Crystal	Symmetry	Functional	ΔE relative to P63/mmc [meV atom⁻¹]
BN	F-43m	DFT (LDA)	-71.92